Simulation summary

Q: What does r2SCAN meta-GGA give for an As dopant on an Al site (As_Al) in perovskite AlCTi3 (14.3% As-doped)?
A: The cell parameter a is 4.161 Å, the ⟨d⟩ from the doped site to its 12 NNs is 2.916 Å and the lattice volume change on a per-atom basis is -0.430 %.

Q: What does r2SCAN+D3(BJ) give for MoSSe3Ta [P3m1]?
A: The cell parameter a is 3.343 Å and the cell parameter along the c axis is 25.57 Å.

Q: What does DFT (PBEsol) give for a Re dopant on a Zn site (Re_Zn) in TeZn [F-43m] (1 out of 16)?
A: The cell parameter a is 6.064 Å, the ⟨d⟩ from the doped site to its 4 NNs is 2.568 Å and the lattice volume change on a per-atom basis is -0.092 %.

Task: estimate the r2SCAN+rVV10 result for a Cr dopant on a Mo site (Cr_Mo) in Mo2S8WZr [P-6m2] (1 out of 6).
Answer: cell parameter a 3.256 Å, cell parameter along the c axis 24.75 Å, ⟨d⟩ from the doped site to its 6 NNs 2.346 Å and lattice volume change on a per-atom basis -0.718 %

Q: What does r2SCAN meta-GGA give for a Sn dopant on a Sb site (Sn_Sb) (site 2 of 2) in Al3GaP2Sb2 [Cm] (1 out of 12)?
A: The cell parameter a is 13.63 Å, the lattice constant b is 4.065 Å, the cell parameter along the c axis is 7.177 Å, the ⟨d⟩ from the doped site to its 4 NNs is 2.635 Å and the lattice volume change on a per-atom basis is -0.058 %.

Q: What does r2SCAN meta-GGA give for Cd3Ga2GeO8 [Cm]?
A: The cell parameter a is 18.07 Å, the lattice constant b is 3.218 Å and the cell parameter along the c axis is 5.887 Å.

Task: estimate the r2SCAN meta-GGA result for a substitutional Li impurity (Li_Ge) in hexagonal-diamond Ge (1.39% Li-doped).
Answer: cell parameter a 3.990 Å, cell parameter along the c axis 6.622 Å and lattice volume change on a per-atom basis 0.030 %

Q: What does r2SCAN meta-GGA give for Ta substituting for Ag (site 2 of 2) in 4H-Ag [P63/mmc] (1 in 36)?
A: The cell parameter a is 2.907 Å, the cell parameter along the c axis is 9.466 Å, the ⟨d⟩ from the doped site to its 12 NNs is 2.889 Å and the lattice volume change on a per-atom basis is -0.037 %.

Q: What does r2SCAN meta-GGA give for Cu2HgSiO4 [Pmn21]?
A: The cell parameter a is 6.488 Å, the lattice constant b is 5.173 Å, the cell parameter along the c axis is 5.721 Å, the mass per unit volume is 7.261 g/cm3, the average nearest-neighbor distance is 1.805 Å and the average nearest-neighbor distance around Hg (CN = 3) is 2.359 Å.

Q: What does r2SCAN meta-GGA give for a Li dopant on a Ge site (Li_Ge) in GeSe2 [I-42d] (1 out of 10)?
A: The cell parameter a is 5.745 Å, the cell parameter along the c axis is 9.946 Å, the ⟨d⟩ from the doped site to its 4 NNs is 2.557 Å and the lattice volume change on a per-atom basis is -2.995 %.

Task: estimate the r2SCAN meta-GGA result for Al4Au4Ba3 [I-42m].
Answer: cell parameter a 8.208 Å and cell parameter along the c axis 8.208 Å

Task: estimate the r2SCAN meta-GGA result for CuNbO3 [P21/c].
Answer: cell parameter a 5.642 Å, lattice constant b 5.126 Å, cell parameter along the c axis 7.689 Å, mass per unit volume 6.133 g/cm3, average nearest-neighbor distance 1.920 Å and conventional unit cell angle β 95.31 deg

Task: estimate the r2SCAN meta-GGA result for a Te dopant on an As site (Te_As) in AsCu2K4Sb [Amm2] (1 out of 4).
Answer: cell parameter a 6.199 Å, lattice constant b 10.32 Å, cell parameter along the c axis 7.702 Å, ⟨d⟩ from the doped site to its 2 NNs 2.597 Å and lattice volume change on a per-atom basis 1.991 %

Task: estimate the r2SCAN meta-GGA result for a Ge dopant on an Al site (Ge_Al) (site 4 of 5) in Al5CuTi [R3m] (1 out of 20).
Answer: cell parameter a 2.815 Å, cell parameter along the c axis 47.36 Å, ⟨d⟩ from the doped site to its 12 NNs 2.836 Å and lattice volume change on a per-atom basis 0.232 %

Task: estimate the r2SCAN meta-GGA result for La2MgO6Si [I4/m].
Answer: cell parameter a 5.370 Å, cell parameter along the c axis 7.645 Å, mass per unit volume 6.419 g/cm3, average nearest-neighbor distance 1.967 Å and average nearest-neighbor distance around La (CN = 12) 2.697 Å

Q: What does r2SCAN+D3(BJ) give for Te substituting for Cl (site 6 of 6) in AlICl6 [P21] (1 in 24)?
A: The cell parameter a is 6.104 Å, the lattice constant b is 11.07 Å, the cell parameter along the c axis is 7.053 Å, the average nearest-neighbor distance at the doped site is 2.613 Å and the lattice volume change on a per-atom basis is 2.191 %.